tetragonal Cu3PS4 (space group I-42m, tetragonal), holes by HSE06 + spin-orbit coupling → Seebeck coefficient (1e+18 cm⁻³ doping, 600 K) 750 μV K⁻¹, Seebeck coefficient (1e+19 cm⁻³ doping, 600 K) 552 μV K⁻¹, Seebeck coefficient (1e+20 cm⁻³ doping, 600 K) 359 μV K⁻¹, Seebeck coefficient (1e+21 cm⁻³ doping, 600 K) 184 μV K⁻¹